compound & space group & case & method & result \\
\hline
TaNbMo2P4 & P3m1 & - & DFT (r2SCAN) & length of lattice vector a 3.276 Å; lattice constant c 26.05 Å \\
silica (SiO2) & Pnnm & Al(Si) center, sublattice concentration 1/16 & hybrid DFT (HSE06) & length of lattice vector a 5.095 Å; b-axis length 8.856 Å; lattice constant c 8.732 Å; average distance from the impurity site to the 4 nearest atoms 1.731 Å; relative variation of the volume per atom 1.567 % \\
Mn4N3Zn & P6_3/mmc & O(N) center (site 1 of 2), 16.7% O doping & DFT (r2SCAN) & length of lattice vector a 2.954 Å; lattice constant c 22.93 Å; average distance from the impurity site to the 6 nearest atoms 2.168 Å; relative variation of the volume per atom 1.449 % \\
Al11FeLa & P-1 & - & DFT (r2SCAN) & length of lattice vector a 5.157 Å; b-axis length 6.797 Å; lattice constant c 7.162 Å \\
Hf4NbC5 & I4/m & Mo substituting for Nb, 1 in 4 & DFT (r2SCAN) & length of lattice vector a 7.267 Å; lattice constant c 4.598 Å; average distance from the impurity site to the 6 nearest atoms 2.272 Å; relative variation of the volume per atom -0.498 % \\
AlN6Sc2Y3 & C2/m & - & DFT (r2SCAN) & length of lattice vector a 5.699 Å; b-axis length 9.866 Å; lattice constant c 5.677 Å \\
Te2V3 & Fmmm & - & r²SCAN+D3(BJ) & length of lattice vector a 4.622 Å; b-axis length 4.623 Å; lattice constant c 17.72 Å; crystal density 7.159 g/cm^3; mean nearest-neighbour distance 2.669 Å; mean nearest-neighbour (NN) distance of tellurium for a coordination number of 5 2.764 Å \\
double perovskite Ba2O6SbY & - & Mo(Sb) center, sublattice concentration 1/4 & DFT (r2SCAN) & length of lattice vector a 8.427 Å; average distance from the impurity site to the 6 nearest atoms 1.975 Å; relative variation of the volume per atom -0.242 % \\
Pb2S2SeSn & P1 & P(Se) center (next to 3 Pb and 3 Sn), sublattice concentration 1/6 & DFT (r2SCAN) & length of lattice vector a 5.975 Å; b-axis length 7.333 Å; lattice constant c 8.563 Å; average distance from the impurity site to the 6 nearest atoms 2.909 Å; relative variation of the volume per atom -1.202 % \\
MoNi3Pt4 & C2/m & Au(Ni) center (next to 4 Mo and 8 Pt), sublattice concentration 1/12 & DFT (r2SCAN) & length of lattice vector a 5.443 Å; b-axis length 5.449 Å; lattice constant c 7.975 Å; average distance from the impurity site to the 12 nearest atoms 2.766 Å; relative variation of the volume per atom 1.731 % \\
KNaSr2Br6 & R3 & - & hybrid DFT (HSE06) & length of lattice vector a 7.849 Å; lattice constant c 20.85 Å \\
CaS5Sn2 & Pmmn & - & r²SCAN+D3(BJ) & length of lattice vector a 3.814 Å; b-axis length 17.38 Å; lattice constant c 6.460 Å; crystal density 3.396 g/cm^3; mean nearest-neighbour distance 2.429 Å; mean interlayer distance 8.690 Å \\
La2PdZnO6 & R-3 & - & DFT (r2SCAN) & length of lattice vector a 5.678 Å; lattice constant c 13.31 Å \\
HgSb2 & P-3m1 & Bi(Sb) center, 5.56% Bi doping & DFT (r2SCAN) & length of lattice vector a 4.258 Å; lattice constant c 5.737 Å; average distance from the impurity site to the 6 nearest atoms 3.122 Å; relative variation of the volume per atom 0.539 % \\
Cu4ScY5 & P4/mmm & - & DFT (r2SCAN) & length of lattice vector a 3.466 Å; lattice constant c 18.70 Å; crystal density 5.495 g/cm^3; mean nearest-neighbour distance 3.036 Å; minimum interatomic distance 2.983 Å \\
AlMo & Fd-3m & Zn(Al) center, sublattice concentration 1/16 & DFT (r2SCAN) & length of lattice vector a 6.198 Å; average distance from the impurity site to the 8 nearest atoms 2.674 Å; relative variation of the volume per atom -0.031 % \\
CoGa3Ge2Sc3 & P31m & Al(Ge) center, sublattice concentration 1/6 & DFT (r2SCAN) & length of lattice vector a 6.637 Å; lattice constant c 3.957 Å; average distance from the impurity site to the 9 nearest atoms 2.754 Å; relative variation of the volume per atom 0.561 % \\
Ag3Cu4 & I4mm & Zn(Cu) center (site 2 of 4), 12.5% Zn doping & DFT (r2SCAN) & length of lattice vector a 2.827 Å; lattice constant c 24.80 Å; average distance from the impurity site to the 13 nearest atoms 2.710 Å; relative variation of the volume per atom 1.062 % \\
CaPdAuAg & I-4m2 & - & DFT (r2SCAN) & length of lattice vector a 4.235 Å; lattice constant c 8.349 Å; crystal density 10.01 g/cm^3; mean nearest-neighbour distance 2.973 Å; minimum interatomic distance 2.973 Å \\
AlGa2InSb4 & Amm2 & - & DFT (r2SCAN) & length of lattice vector a 4.420 Å; b-axis length 8.835 Å; lattice constant c 12.51 Å \\
CdF6Ni & R-3 & Zn(Cd) center, sublattice concentration 1/4 & DFT (r2SCAN) & length of lattice vector a 4.908 Å; lattice constant c 13.69 Å; average distance from the impurity site to the 6 nearest atoms 2.048 Å; relative variation of the volume per atom -2.450 % \\
lead zirconate (PbZrO3) & Imma & - & hybrid DFT (HSE06) & length of lattice vector a 5.845 Å; b-axis length 8.181 Å; lattice constant c 5.881 Å \\
Cl2Sb5Se18Y25 & C2 & near pair & DFT (r2SCAN) & length of lattice vector a 13.81 Å; b-axis length 20.62 Å; lattice constant c 10.17 Å; minimum distance between the two chlorine atoms 3.638 Å \\
Cs2SiZn & Cmcm & - & DFT (r2SCAN) & length of lattice vector a 11.64 Å; b-axis length 7.878 Å; lattice constant c 6.651 Å \\